First-principles data

1. monoclinic Mg$_3$ZnAl (space group C2/m, no. 12), (1 1 0) surface plane, 8.4 Å thick film: r2SCAN+D3(BJ) surface energy 1.0 J/m²
2. orthorhombic NaLiRa$_2$Ag$_2$As$_4$ (space group C222, no. 21): r2SCAN meta-GGA density of states within about 0.4 eV of the Fermi level 0.159 states/eV per atom, shear modulus (Hill average) 30.35 GPa, Young's modulus (Hill average) 75.13 GPa, energy of mixing from LiRaAgAs2 and NaRaAgAs2 in the I-4m2 structure 0.079 meV/atom, Poisson's ratio (Hill average) 0.238, longitudinal speed of sound in a polycrystal 3.620 km/s
3. orthorhombic Ag$_3$PSe$_4$ (space group Pmn2$_1$, no. 31): PBEsol+U computed widest gap near the Fermi level 0.373 eV, computed gap between filled and empty levels 0.373 eV
4. tetragonal Co$_2$NiPd$_{11}$Sb$_2$ (space group I4/mmm, no. 139): r2SCAN meta-GGA density 10.97 g/cm³, mean distance to the nearest neighbour 2.694 Å, lattice constant a 5.599 Å, lattice constant c 15.36 Å, mean distance from Ni to its 12 nearest neighbours 2.701 Å, mean distance from Pd to its 12 nearest neighbours 2.779 Å
5. rhombohedral Nb$_2$Fe$_3$Co (space group R-3m, no. 166), Mn$_{\mathrm{Co}}$, 1 in every 4 substituted: r2SCAN meta-GGA substitution energy 0.2 eV
6. B1 TiC, As$_{\mathrm{Ti}}$, 1 in every 16 substituted: r2SCAN-L density of states within about 0.4 eV of the Fermi level 0.214 states/eV per atom
7. monoclinic Al$_3$B$_5$N$_5$P$_3$ (space group Cm, no. 8), 2D sheet, number of layers: 2: HSEsol (remark: doubtful: the cell may not be fully relaxed) computed smallest direct gap 2.761 eV
8. tetragonal Mn$_2$Zr$_2$CGe$_2$ (space group I4/mmm, no. 139), (1 0 0) surface plane, 9.5 Å thick film: HSE03 computed band gap 0.0 eV
9. Zr4InC2S (space group P-6m2), (11-20) surface, 8.4 Å film: HSE06 hybrid DFT work function 3.0 eV
10. orthorhombic Si$_2$CGe (space group Fmm2, no. 42), (1 0 0) surface plane, 3.5 Å thick film: HSE06 hybrid DFT ionization potential 5.0 eV
11. tetragonal Hf$_2$ZrNi (space group P4/mmm, no. 123), (1 1 0) surface plane, 11.2 Å thick film: HSE06 hybrid DFT computed band gap 0.0 eV
12. Sn3Si4C3 (space group Cm), neutral C-on-Si antisite (next to 4 Si), 30-atom cell: N12 density of states within about 0.4 eV of the Fermi level 0.230 states/eV per atom
13. trigonal Hf$_3$NbAl$_2$C$_2$ (space group P3m1, no. 156): MACE-MPA-0 (machine-learned potential) bulk modulus 148 GPa
14. tetragonal Y$_8$Si$_5$As (space group I-4, no. 82), Va$_{\mathrm{Si}}^{×}$ (site 1 of 2), relative to the pure elements, supercell of 28 atoms: PET-MAD-S 1.6 (machine-learned potential) formation energy 2.7 eV
15. tetragonal NiAu$_4$ (space group I4/m, no. 87), (1 0 1) surface plane, 10.0 Å thick film: GGA-PBEsol density of states within about 0.2 eV of the Fermi level 0.592 states/eV per atom
16. monoclinic Y$_2$PdGa (space group P2$_1$/m, no. 11), Cu$_{\mathrm{Pd}}$, 1 in every 8 substituted: r2SCAN meta-GGA lattice constant a 5.929 Å, lattice constant b 4.477 Å, lattice constant c 7.481 Å, mean distance from the doped site to its 9 nearest neighbours 2.963 Å, change in volume per atom -0.122 %